{"compound": "rhombohedral Pd2NiAu", "space_group": "No. 166", "system": "(11-20) surface, 8.3 Å thick film", "method": "HSE12s", "average DOS within approximately ±0.2 eV of the Fermi level [states/eV per atom]": 0.249, "spin polarisation of the electronic states near the Fermi level [%]": -23.69, "largest single-site spin moment (m_max) [μ_B]": 1.642}
{"compound": "tetragonal HfPdCu", "space_group": "No. 107", "system": "(110) surface, 9.5 Å thick film", "method": "HSEsol", "average DOS within approximately ±0.2 eV of the Fermi level [states/eV per atom]": 0.370}
{"compound": "Zr2Zn2GaAl", "system": "slab cut parallel to the (11-20) plane, ca. 8 Å thick, outermost aluminum exchanged for tin", "method": "AM05", "average DOS within approximately ±0.2 eV of the Fermi level [states/eV per atom]": 0.549}
{"compound": "tetragonal Ti3CN2", "space_group": "No. 129", "system": "(001) surface, 12.7 Å thick film", "method": "DFT-r2SCAN", "average DOS within approximately ±0.2 eV of the Fermi level [states/eV per atom]": 0.340}
{"compound": "CaIrCoSi2", "space_group": "I-4m2", "system": "(100) surface, 4.0 Å film", "method": "HSEsol", "average DOS within approximately ±0.2 eV of the Fermi level [states/eV per atom]": 0.344, "spin polarisation of the electronic states near the Fermi level [%]": 11.09, "largest single-site spin moment (m_max) [μ_B]": 1.783}
{"compound": "trigonal SrCaAu2Sn2", "space_group": "No. 164", "system": "(11-20) surface, 4.8 Å thick film", "method": "DFT-r2SCAN", "average DOS within approximately ±0.2 eV of the Fermi level [states/eV per atom]": 0.404}
{"compound": "tetragonal TiIr2Ga", "space_group": "No. 139", "system": "(100) surface, 6.1 Å thick film", "method": "BLYP", "average DOS within approximately ±0.2 eV of the Fermi level [states/eV per atom]": 0.916}
{"compound": "SnSi3CGe3", "space_group": "Amm2", "system": "(010) surface, 20.6 Å film", "method": "DFT-r2SCAN", "remark": "doubtful: the cells may differ in a second way, such as a distortion that only some of them made, so their differences needn't come from the stated change", "average DOS within approximately ±0.2 eV of the Fermi level [states/eV per atom]": 0.228}
{"compound": "Y6MnSn2", "system": "slab cut parallel to the (10-10) plane, ca. 14 Å thick, in the ordered crystal's own setting", "method": "HSE12", "average DOS within approximately ±0.2 eV of the Fermi level [states/eV per atom]": 0.318, "largest single-site spin moment (m_max) [μ_B]": 4.191}
{"compound": "tetragonal BaAg2Zn2", "space_group": "No. 139", "system": "(100) surface, 7.1 Å thick film", "method": "r2SCAN+SOC", "remark": "doubtful", "average DOS within approximately ±0.2 eV of the Fermi level [states/eV per atom]": 0.401}
{"compound": "orthorhombic Sr8MgIn2", "space_group": "No. 71", "system": "(010) surface, 9.6 Å thick film", "method": "DFT-PBEsol", "average DOS within approximately ±0.2 eV of the Fermi level [states/eV per atom]": 0.874}
{"compound": "cubic Ti2NbIn", "space_group": "No. 225", "method": "DFT-PBEsol", "average DOS within approximately ±0.2 eV of the Fermi level [states/eV per atom]": 0.877, "mean Fermi velocity ⟨vF⟩ [10⁵ m/s]": 3.582, "G_VRH [GPa]": 51.31, "VRH Young's modulus [GPa]": 136.7, "elastic stiffness coefficient c11 [GPa]": 183.6, "elastic stiffness coefficient c12 [GPa]": 112.4}
{"compound": "orthorhombic Y2PdAuAl4", "space_group": "No. 38", "system": "(010) surface, 10.9 Å thick film", "method": "DFT-r2SCAN", "average DOS within approximately ±0.2 eV of the Fermi level [states/eV per atom]": 0.369}
{"compound": "monoclinic RuO2 (ruthenium dioxide)", "space_group": "No. 12", "system": "(100) surface, 13.8 Å thick film", "method": "DFT-PBEsol", "average DOS within approximately ±0.2 eV of the Fermi level [states/eV per atom]": 0.580}
{"compound": "Pt5Al", "space_group": "P4/mmm", "method": "r2SCAN+rVV10+SOC", "average DOS within approximately ±0.2 eV of the Fermi level [states/eV per atom]": 0.956}
{"compound": "tetragonal LaPdBi2", "space_group": "No. 129", "method": "DFT-PBEsol", "average DOS within approximately ±0.2 eV of the Fermi level [states/eV per atom]": 0.638}
{"compound": "hexagonal La2Cu3Ga6", "space_group": "No. 189", "system": "(10-10) surface, 13.1 Å thick film", "method": "HISS", "average DOS within approximately ±0.2 eV of the Fermi level [states/eV per atom]": 0.426}
{"compound": "SrAgCu", "system": "slab cut parallel to the (11-20) plane, around 11 Å in thickness", "method": "BLYP", "remark": "doubtful", "average DOS within approximately ±0.2 eV of the Fermi level [states/eV per atom]": 0.373}
{"compound": "trigonal HfTiNbN3", "space_group": "No. 156", "method": "MS0", "average DOS within approximately ±0.2 eV of the Fermi level [states/eV per atom]": 0.365}
{"compound": "monoclinic V5Al2", "space_group": "No. 12", "system": "(001) surface, 6.6 Å thick film", "method": "DFT-PBEsol", "average DOS within approximately ±0.2 eV of the Fermi level [states/eV per atom]": 1.273}
{"compound": "Co5Pt6Cu", "space_group": "Cmmm", "system": "(010) surface, 17.1 Å film", "method": "DFT-r2SCAN", "average DOS within approximately ±0.2 eV of the Fermi level [states/eV per atom]": 0.727, "spin polarisation of the electronic states near the Fermi level [%]": -56.69, "largest single-site spin moment (m_max) [μ_B]": 2.278}
{"compound": "Sr3Au2Ge2", "system": "slab cut parallel to the (001) plane, around 14 Å in thickness, indices relative to the ordered structure's axes, outermost Sr exchanged for Ca", "method": "DFT-r2SCAN", "average DOS within approximately ±0.2 eV of the Fermi level [states/eV per atom]": 0.794}
{"compound": "hexagonal La3PdGa3Ge2", "space_group": "No. 189", "system": "(10-10) surface, 18.8 Å thick film", "method": "DFT-HSE06", "average DOS within approximately ±0.2 eV of the Fermi level [states/eV per atom]": 0.367}
{"compound": "LaAuIn", "system": "slab cut parallel to the (001) plane, ca. 12 Å thick, in the ordered crystal's own setting", "method": "PBEsol+D4", "average DOS within approximately ±0.2 eV of the Fermi level [states/eV per atom]": 0.752}
{"compound": "monoclinic MgSc2Br6", "space_group": "No. 12", "system": "atomically thin sheet, 3-layer", "method": "r2SCAN+D3(BJ)", "average DOS within approximately ±0.2 eV of the Fermi level [states/eV per atom]": 0.642}
{"compound": "tetragonal Fe3B2", "space_group": "No. 127", "system": "(101) surface, 3.8 Å thick film", "method": "DFT-HSE06", "average DOS within approximately ±0.2 eV of the Fermi level [states/eV per atom]": 0.218, "spin polarisation of the electronic states near the Fermi level [%]": 9.85, "largest single-site spin moment (m_max) [μ_B]": 2.930}
{"compound": "Mg4La2PtAg", "space_group": "Amm2", "system": "(110) surface, 7.8 Å film", "method": "SCAN+rVV10", "average DOS within approximately ±0.2 eV of the Fermi level [states/eV per atom]": 0.716}
{"compound": "orthorhombic NiTi", "space_group": "No. 62", "system": "(100) surface, 10.2 Å thick film", "method": "DFT-HSE06", "average DOS within approximately ±0.2 eV of the Fermi level [states/eV per atom]": 0.355}
{"compound": "tetragonal SrVCoP2", "space_group": "No. 119", "method": "DFT-r2SCAN", "average DOS within approximately ±0.2 eV of the Fermi level [states/eV per atom]": 0.610, "spin polarisation of the electronic states near the Fermi level [%]": -20.98, "largest single-site spin moment (m_max) [μ_B]": 1.245}
{"compound": "Hf3Pt2PdZnIn2", "system": "slab cut parallel to the (010) plane, approximately 13 Å in thickness, {10-10}-oriented in the parent hexagonal frame, cadmium in place of the outermost indium", "method": "DFT-PBEsol", "average DOS within approximately ±0.2 eV of the Fermi level [states/eV per atom]": 0.752}
{"compound": "Pd6AuZn2", "system": "slab cut parallel to the (010) plane, t_film ≈ 11 Å, surface ∥ parent {001}_tet, Cu replacing the outermost Pd", "method": "DFT-HSE06", "average DOS within approximately ±0.2 eV of the Fermi level [states/eV per atom]": 0.267}
{"compound": "tetragonal Y2ZnIn", "space_group": "No. 123", "system": "(110) surface, 10.1 Å thick film", "method": "DFT-PBEsol", "average DOS within approximately ±0.2 eV of the Fermi level [states/eV per atom]": 0.997}